LAU-type SiO2 at 385 K and 4 bar, 20% Xe in Kr, emptied to 0.02 bar by VASP (rev-vdW-DF2) -> working capacity 0.914 mmol/g, share released 87.5 %
AlAsO₄ with the CAN topology at 310 K and 1 bar, 10% CF4 in N2, emptied to 0.02 bar by our DFT code (rVV10) -> working capacity 0.148 mmol/g, share released 17.5 %